DFT results

At the LAK on r2SCAN geometries level, a Zn atom (bonded to 4 O; 3.41 Å from the defect) at an O vacancy (charge +2; the missing O was bonded to 2 In and 1 Ga; nearest metals In at 2.2 Å, In at 2.5 Å, Ga at 3.0 Å, Ga at 3.1 Å and In at 3.3 Å) in amorphous In-Ga-Zn oxide (In:Ga:Zn = 3:1:2) (remark: such values missed their lab check; a learned potential made the glass; includes a lasting rearrangement of the glass) shows a ⁶⁷Zn quadrupole coupling constant (C_Q) of 17.9 MHz.